First-principles data

Calculations on the band of the O-H stretch of OH bonded to Hf and Si (one mode per cell) at the reacting site before the step Hf-O-H* + SiMe3(NMe2) → Hf-O-SiMe3* + HNMe2 (earlier: HfCl4 binds at O-H and loses Cl as HCl, then H2O replaces the grafted group's Cl with OH, releasing HCl (three times)) on α-cristobalite SiO2(101) with a single-silanol density of 4.9 nm⁻² (1.6 nm² supercell) with r2SCAN+rVV10 (remark: such values missed their lab check in r2SCAN+rVV10) yield a harmonic wavenumber of 3693 cm-1, an anharmonic wavenumber (Morse estimate) of 3501 cm-1 and a harmonic wavenumber with D in place of H of 2688 cm-1.